According to r2SCAN+rVV10, the (001) surface of Mg2InO2(BO3) [Pbam] has a surface energy per unit area of 1.43 J/m2.
At the DFT (r2SCAN) level, Y3Ni2Si2I [P6_3/mmc] shows a volume of 21.4 Å³ per atom.
According to r2SCAN+rVV10, TaVS4 (tantalum vanadium sulfide) [Pmc2_1] has a formation enthalpy of -1.15 eV per atom.
According to r2SCAN+rVV10, cubic perovskite SrTaO3 (211) has a surface energy per unit area of 1.46 J/m2.
According to r2SCAN+rVV10, a (100) slab of In8AlAs9 (indium aluminum arsenide) [I-4m2] has a surface energy per unit area of 0.69 J/m2.
At the the study of adsorption in HSE06 (starting from r2SCAN's structures) level, a (0001) slab of Pd4Sb (palladium antimonide) [R-3m] shows an E_ads(H) from HSE06 of -0.61 eV, an E_ads(S) from HSE06 of -0.28 eV and an E_ads(H) − E_ads(S) (HSE06) of -0.34 eV.
According to DFT (r2SCAN), SmCoGe2 (samarium cobalt germanide) [Cmcm] has a formation enthalpy of -0.64 eV per atom.
According to DFT (r2SCAN), SrIn2S4 (strontium indium sulfide) [Fddd] has a density of 4.02 g/cm^3, an energy relative to competing phases of -41 meV/atom and a cohesive energy of 3.92 eV per atom.
At the DFT (r2SCAN) level, Sc2Te2Se [Fddd] shows a formation enthalpy of -1.61 eV per atom.
At the r2SCAN+rVV10 level, PtSiS [P213] shows a volume of 16.2 Å³ per atom.
At the r2SCAN+rVV10 level, Pd2Ag4Sn intermetallic [Cmmm] shows a K0 of 128 GPa.
According to r2SCAN+rVV10, PbBi2Sc2SnO12 (010) [Cmm2] has an ionisation energy I at the semilocal level of 7.88 eV and an electron affinity χ from a semilocal functional of 6.84 eV.
According to hybrid DFT (HSE06), Gd3ZrO5N [Cmc21] (remark: the magnetic order is undecided) has a magnetization M of 0.00 Bohr magnetons per atom.
At the r2SCANh level, Ca23YPaW7O48 [P-1] shows a density of 5.27 g/cm^3 and an energy relative to competing phases of 25 meV/atom.
According to hybrid DFT (HSE06), PdP2 [C2/c] has a formation enthalpy of -0.57 eV per atom.
According to r2SCAN+rVV10, SrAgSF (111) [P4/nmm] has a surface energy per unit area of 0.87 J/m2.